DFT results

Formula & Space group & Theory & Result \\
\hline
GaBiSeO6 & P312, trigonal & r2SCAN+D3(BJ) & mean electron mass 0.77 electron masses \\
ZnNaAs & P63/mmc, hexagonal & HSE06 & calculated smallest direct gap 1.318 eV \\